At the TPSS level, kesterite copper zinc germanium selenide (remark: doubtful: it includes the strain energy of another functional's geometry) shows a formation energy per atom of -0.3 eV atom⁻¹.